| Formula | Symmetry | System | Theory | Remark | Result |
|---|---|---|---|---|---|
| one Sc atom on free-standing graphene with a four-atom vacancy (one C plus its three nearest neighbours removed) whose 6 rim atoms each carry one H | - | - | r2SCAN+rVV10 | this method missed its lab check | binding energy (at its deepest site, against the free atom, positive if bound) 3.21 eV; energy relative to the free atom (at the transition state for passing through) -3.02 eV; energy relative to bulk Sc (at its deepest site) 0.99 eV; energy relative to bulk Sc (at the transition state for passing through) 1.18 eV; energy relative to an adatom on the pristine sheet (at its deepest site) -1.66 eV; energy relative to an adatom on the pristine sheet (at the transition state for passing through) -1.46 eV |
| free-standing h-BN monolayer with one B vacancy and one Na adatom, at 4% biaxial tensile strain | - | - | HSE06+rVV10 on r2SCAN+rVV10 geometries | the same calculation in r2SCAN+rVV10 missed its lab check | binding energy (at its deepest site, against the free atom, positive if bound) 3.86 eV; energy relative to the free atom (at the transition state for passing through) -1.58 eV; energy relative to an adatom on the pristine sheet (at its deepest site) -3.72 eV; energy relative to an adatom on the pristine sheet (at the transition state for passing through) -1.44 eV |
| Cu | Fm-3m, cubic | Ag_Cu + O_i defect complex, cell with 108 lattice sites, defect–defect distance 3.01 Å, 3 bridging host atoms, O 6-fold coordinated to Cu | RPBE on rescaled r2SCAN geometries | not checked against measurements | binding energy (positive if they attract) 0.105 eV |
| Mo | Im-3m | H-N pair (interstitial H and interstitial N), 108-site supercell | PBEsol on rescaled r2SCAN geometries | not checked against measurements; the interaction reaches far, so further shells and periodic images may matter | binding energy (of the most stable configuration found, positive if they attract) 0.099 eV |
| gold adatom on freestanding polycrystalline-type graphene with a 21.8° tilt grain boundary of pentagon-heptagon (5-7) dislocations | - | - | rev-vdW-DF2 on r2SCAN+rVV10 geometries | the same calculation in r2SCAN+rVV10 missed its lab check | binding energy (at its deepest site, against the free atom, positive if bound) 0.72 eV; energy relative to the free atom (at the transition state for passing through) 6.06 eV; energy relative to an adatom on the pristine sheet (at its deepest site) -0.34 eV; energy relative to an adatom on the pristine sheet (at the transition state for passing through) 6.43 eV |
| Mo adatom on free-standing 1H-TaS2 monolayer with a Ta monovacancy | - | - | r2SCAN+rVV10 on rev-vdW-DF2 geometries | this method missed its lab check; noisy, as this method makes the sheet falsely magnetic | binding energy (at its deepest site, against the free atom, positive if bound) 11.17 eV; energy relative to an adatom on the pristine sheet (at its deepest site) -7.36 eV |
| one Mo atom on suspended single-layer 1T-PtS2 with a closest-spaced pair of V_S, one per face | - | - | rev-vdW-DF2 on r2SCAN+rVV10 geometries | the same calculation in r2SCAN+rVV10 missed its lab check; includes a lasting relaxation of the sheet; the empty opening is metastable; a lower state that displaces an atom of the sheet isn't counted | binding energy (at its deepest site, against the free atom, positive if bound) 4.92 eV; energy relative to an adatom on the pristine sheet (at its deepest site) -2.14 eV |
| single Cs adatom on free-standing monolayer h-BN with an H-terminated six-atom ring vacancy (6 rim atoms, one H each) | - | - | HSE06+rVV10 on r2SCAN+rVV10 geometries | the same calculation in r2SCAN+rVV10 missed its lab check | binding energy (at its deepest site, against the free atom, positive if bound) 0.26 eV; energy relative to the free atom (at the transition state for passing through) 2.54 eV; energy relative to an adatom on the pristine sheet (at its deepest site) 0.02 eV; energy relative to an adatom on the pristine sheet (at the transition state for passing through) 2.83 eV |